Calculated properties

Calculations on H interstitial near the Ge(001) interface with GeO2 (2.4 Å into the amorphous GeO2 from interface 1, bonded to 1 O at charge +1, bonded to 1 O at charge -1) with TASK (remark: one site in one model; one charge is only metastable; the H stays a proton, with its electrons on the stack's own atoms; its depth differs with its charge; the same calculation in HSE06 missed its lab check) yield a transition level above valence band of Ge (+1/0) of -0.76 eV.